First-principles data

[GGA-PBEsol] Ta2WSi6 in C222, orthorhombic: energy of formation = -0.51 eV/atom
[PET-OMAD-S (machine-learned potential)] HfNb3N4 in Pmmm, orthorhombic: energy of formation = -1.37 eV/atom
[r²SCAN] YNi2B2 in C2/c, monoclinic: energy of formation = -0.60 eV/atom
[MS2] RbAg3TeSe in P3m1, trigonal (remark: doubtful: it includes the strain energy of another functional's geometry): energy of formation = -0.33 eV/atom
[r²SCAN] KAgZn3S4 in Cm, monoclinic: energy of formation = -0.88 eV/atom
[r²SCAN+D3(BJ)] rhombohedral ZnIn2S4: energy of formation = -0.83 eV/atom
[r²SCAN] Na2InScSeS3 in Pm, monoclinic: energy of formation = -1.52 eV/atom
[TM] Zr2N in Pnnm, orthorhombic: energy of formation = -1.35 eV/atom
[HSE06] GaAlTe3 in R32 (remark: doubtful: it includes the strain energy of another functional's geometry): energy of formation = -0.32 eV/atom
[HSE06] Hf2CoCu in Fm-3m, cubic: energy of formation = -0.04 eV/atom
[optPBE-vdW] AgSn in P21/m: energy of formation = 0.04 eV/atom
[MACE-MPA-0 (machine-learned potential)] In3GaGe4O14 in R-3m, rhombohedral: energy of formation = -1.75 eV/atom